Calculated properties

HSE gives interstitial Fe in monoclinic HfO2 [P21/c] (net spin 3 μB at charge +1 and 2 μB at charge 0) (remark: a lower electronic state was found; such values missed their lab check) a relaxation energy (charge +1, from the geometry of charge 0) of 1.12 eV and a relaxation energy (charge 0, from the geometry of charge +1) of 1.17 eV.
HSE predicts that ruthenium at an interstitial site (Ru_i) in antimonselite (Sb2Se3) (remark: a lower state may be missing; less sure for a partly filled d or f shell; this method missed its lab check) has a transition level above valence band (+3/+2) of 0.34 eV, a transition level below conduction band (+3/+2) of 1.10 eV, a transition level above valence band (+2/-2) of 1.05 eV and a transition level below conduction band (+2/-2) of 0.39 eV.
LDA gives perovskite SrZrO3 with 2 Na substituting for Sr and 1 O vacancy per 8 formula units (configuration: lowest-energy found, stress: none, space group: Pm, axes: pseudocubic (a ≤ b ≤ c)) (remark: not checked against measurements; includes local shifts around the defects) a mean polar displacement of Zr along a of 0.029 Å, a mean polar displacement of Zr along b of 0.017 Å and a mean polar displacement of Zr along c of 0.000 Å.
LDA gives layered hexagonal (held flat) ZnS with Ca on 33.3% of the cation sites (stress-free, one quasi-random Zn32Ca16S48 cell) (remark: not checked against measurements) a lattice constant a of 4.162 Å and a lattice constant c of 5.505 Å.
HSE06 on r2SCAN geometries gives an O atom (bonded to 2 In and 1 Zn; 3.57 Å from the defect) at an O vacancy holding one H (charge +1; as H on metal; the missing O was bonded to 1 In and 2 Ga; nearest metals Ga at 1.9 Å, Ga at 2.2 Å, In at 2.8 Å, In at 3.4 Å and In at 3.5 Å) in a-In–Ga–Zn–O with cation ratio In:Ga:Zn = 3:1:1 (remark: such values missed their lab check; a learned potential made the glass) a quadrupole coupling C_Q of ¹⁷O of 5.66 MHz.
r²SCAN predicts that O at the coincidence interface of Ir(111) with N-terminated wurtzite AlN(000-1) (most stable interstitial site that displaces no host atom, one solute atom per 0.77 nm², matched at 4:3 surface cells, rotated by 30°, AlN strained by 1% and 1%) (remark: not checked against measurements; an idealized interface, with no sites tried inside the AlN; a lower, rearranged form isn't counted) has a segregation energy from a substitutional site in bulk Ir (negative if bound) of -2.17 eV.
LAK on r2SCAN geometries gives an H atom (neighbours Ga at 1.64 Å (which has 4 O), Zn at 1.78 Å (4 O); nearest O at 2.44 and 2.47 Å) at an O vacancy holding one H (charge 0; as H on metal; the missing O was bonded to 1 Ga and 3 Zn; nearest metals Zn at 1.5 Å, Ga at 2.0 Å, Zn at 2.5 Å, Ga at 3.1 Å and Zn at 3.1 Å) in a-In–Ga–Zn–O with cation ratio In:Ga:Zn = 1:3:6 (remark: a learned potential made the glass; this form is never the stable one in HSE06) a net s spin on the atom (in its PAW sphere) of 0.004 electrons.
r²SCAN predicts that TiAl [P4/mmm] (L1_0 phase strained along the normal of (100) with the in-plane dimensions held fixed) (remark: run without spin, though a magnetic state lies lower at the highest stress; past the first instability in r2SCAN) has a distance between the Ti-Ti neighbours that the load stretches most (at 21% tensile strain) of 3.120 Å, a distance between the Ti-Ti neighbours that the load stretches most (at 24% tensile strain) of 3.166 Å, a distance between the Ti-Ti neighbours that the load stretches most (at 27% tensile strain) of 3.213 Å, a distance between the Ti-Ti neighbours that the load stretches most (at 30% tensile strain) of 3.260 Å and a distance between the Ti-Ti neighbours that the load stretches most (at 33% tensile strain) of 3.307 Å.
rev-vdW-DF2//r2SCAN+rVV10 gives MoCl5 on fluorinated TiO2(101) (anatase) carrying 5.2 terminal F and 5.2 bridging F per square nanometre (non-dissociative adsorption, θ = 0.86 nm⁻²) (remark: not checked against measurements; the gap nearly closes, so it's sensitive to the cell and method) an adsorption energy (negative if bound) of -0.56 eV.
r2SCAN molecular dynamics gives one impact of a neutral 50 eV Ar atom on Si(111):H (one H per top Si atom) after exchange of 7.8 H per nm² for F (normal incidence, b(F) = 1.72 Å and b(Si) = 1.72 Å, with F 1.6 Å above the top and Si at it, T_s = 0 K, depth counted from the highest atom of the host, positive below) (remark: one trajectory, not a mean) a distance from the projectile to its nearest atom (at 0.8 fs) of 3.22 Å, a distance from the projectile to its nearest atom (at 5 fs) of 2.69 Å, a distance from the projectile to its nearest atom (at 9.2 fs) of 2.24 Å, a distance from the projectile to its nearest atom (at 13.4 fs) of 1.94 Å, a distance from the projectile to its nearest atom (at 17.7 fs) of 1.90 Å and a distance from the projectile to its nearest atom (at 22.1 fs) of 1.95 Å.
r2SCAN with HSE06 band edges predicts that zinc incorporated on the aluminum sublattice (ZnAl) in Ga7AlAs8 [F-43m] (ordered alloy) (remark: this method missed its lab check) has a highest stable charge of 0.00 e and a lowest stable charge of -1 e.
PBEsol ΔSCF on r2SCAN+rVV10 geometries gives a Br atom (bonded to 3 Pd of the surface) of reacted HBr (split into Br (on Pd) and H (on Pd)) on Pd(111) (clean surface) (surface concentration Γ = 0.95 nm⁻²) (remark: other products may be lower) a core-level Br 3d5/2 binding energy (from the Fermi level, calibrated to one measured line) of 68.68 eV.